{"formula": "Ni2B", "sg": "I4/mcm", "xc": "PBEsol+DMFT at 600 K with a fixed double counting", "magnetic-ion contribution to the states at the poorer edge of the DMFT gap (0 if there is no gap or a wide band sets it) [%]": 0.0}
{"formula": "HfBBi", "sg": "P63/mmc", "case": "no spin", "xc": "r2SCAN+rVV10", "formation enthalpy [eV atom⁻¹]": -0.61}
{"formula": "triclinic FeMnAc2O6", "sg": "P-1", "case": "transition: Curie", "xc": "PBE+U linear response, Monte Carlo", "linear-response Curie temperature T_C [K]": 420}
{"formula": "tetragonal Ga3KRb", "sg": "I4/mmm", "xc": "HSE06 hybrid DFT", "calculated band gap [eV]": 0.59}
{"formula": "KMoCl4", "sg": "P-1", "xc": "r2SCAN+rVV10", "formation enthalpy [eV atom⁻¹]": -1.61}
{"formula": "tetragonal UPaBaO6", "sg": "P42/mmc", "xc": "r2SCAN+U", "remark": "the magnetic order is undecided", "site magnetic moment (max.) [μ_B]": 0.91, "μ_0M_s [T]": 0.07, "lowest energy among non-FM spin configurations, referenced to FM [meV per magnetic atom]": 0.0}
{"formula": "Rb2CdF4", "sg": "I4/mmm", "xc": "r2SCAN+rVV10", "D_calc [g cm⁻³]": 4.50, "decomposition energy ΔE_d (compound minus competing phases) [meV atom⁻¹]": 1, "cohesive energy [eV atom⁻¹]": 3.73}
{"formula": "orthorhombic NiRb2As2", "sg": "Cmcm", "xc": "r2SCAN meta-GGA", "atomic volume [Å³/atom]": 30.8}
{"formula": "orthorhombic CrFeTlO5", "sg": "Ima2", "xc": "r2SCAN+U", "D_calc [g cm⁻³]": 4.68, "decomposition energy ΔE_d (compound minus competing phases) [meV atom⁻¹]": 92}
{"formula": "tetragonal SnPbCa2Te4", "sg": "P4/mmm", "xc": "r2SCAN meta-GGA", "compression modulus [GPa]": 42}
{"formula": "layered LiFeO2", "sg": "R-3m", "xc": "r2SCAN+U", "D_calc [g cm⁻³]": 4.62, "decomposition energy ΔE_d (compound minus competing phases) [meV atom⁻¹]": 567, "experiment": "LiFeO2 (cubic, Fm-3m): density 4.368 g/cm³ (single crystal)"}
{"formula": "CuIrF6", "sg": "P-1", "xc": "r2SCAN meta-GGA", "atomic volume [Å³/atom]": 12.2}